Computed values

## LiMg₂FeO₄ in No. 31
r2SCAN+U+rVV10 results
maximum longitudinal piezoelectric stress coefficient: 1.57 C/m²
maximum longitudinal piezoelectric strain coefficient: 30.6 pC/N
max. piezoelectric shear coefficient d_shear: 34.2 pC/N
hydrostatic charge constant (dh): 6.9 pC/N
minimum principal strain per unit electric field along the polar axis: -12.3 pC/N
largest transverse piezoelectric stress coefficient e31,f of a film clamped in plane: 1.68 C/m²

## Sc₄TiO₈ in No. 38
LDA results
maximum longitudinal piezoelectric stress coefficient: 1.09 C/m²
hydrostatic charge constant (dh): 0.1 pC/N
highest piezoelectric coupling k² for thickness-longitudinal vibration: 4.0 %
minimum principal strain per unit electric field along the polar axis: -1.5 pC/N

## KFeSiO₄ in No. 4
r2SCAN+U+rVV10 results
maximum longitudinal piezoelectric stress coefficient: 1.05 C/m²
maximum longitudinal piezoelectric strain coefficient: 11.5 pC/N
max. piezoelectric shear coefficient d_shear: 17.1 pC/N
hydrostatic charge constant (dh): 9.7 pC/N
minimum principal strain per unit electric field along the polar axis: -6.2 pC/N
largest transverse piezoelectric stress coefficient e31,f of a film clamped in plane: 0.74 C/m²

## Bi2FeGaO6 in Pc
r2SCAN+U results
maximum longitudinal piezoelectric stress coefficient: 5.20 C/m²
maximum longitudinal piezoelectric strain coefficient: 138.1 pC/N
max. piezoelectric shear coefficient d_shear: 273.6 pC/N
hydrostatic charge constant (dh): 29.2 pC/N
largest transverse piezoelectric stress coefficient e31,f of a film clamped in plane: 7.74 C/m²

## BaBiFeTiO₆ in No. 26
r2SCAN+U results
maximum longitudinal piezoelectric stress coefficient: 5.79 C/m²
maximum longitudinal piezoelectric strain coefficient: 67.6 pC/N
max. piezoelectric shear coefficient d_shear: 132.3 pC/N
hydrostatic charge constant (dh): 33.0 pC/N
minimum principal strain per unit electric field along the polar axis: -18.4 pC/N
largest transverse piezoelectric stress coefficient e31,f of a film clamped in plane: 4.35 C/m²

## KBa7Fe2Ti3Nb3O24 in R3m
PBEsol+U results
maximum longitudinal piezoelectric stress coefficient: 7.82 C/m²
maximum longitudinal piezoelectric strain coefficient: 45.6 pC/N
g33,max: 28.0 mV m/N
max. piezoelectric shear coefficient d_shear: 82.8 pC/N
hydrostatic charge constant (dh): 32.1 pC/N
highest piezoelectric coupling k² for thickness-longitudinal vibration: 17.5 %

## K₂Mg₃Te₄ in No. 8
r2SCAN+rVV10 results
maximum longitudinal piezoelectric stress coefficient: 0.16 C/m²
maximum longitudinal piezoelectric strain coefficient: 7.9 pC/N
g33,max: 99.0 mV m/N
highest piezoelectric coupling k² for thickness-longitudinal vibration: 1.1 %
largest transverse piezoelectric stress coefficient e31,f of a film clamped in plane: 0.22 C/m²
max. harvester FoM e31,f²/ε: 0.6 GPa

## Mg4Al11Ge4BN20 in P1
r²SCAN results
maximum longitudinal piezoelectric stress coefficient: 1.36 C/m²
maximum longitudinal piezoelectric strain coefficient: 5.1 pC/N
g33,max: 55.6 mV m/N
max. piezoelectric shear coefficient d_shear: 7.2 pC/N
hydrostatic charge constant (dh): 0.9 pC/N
highest piezoelectric coupling k² for thickness-longitudinal vibration: 5.9 %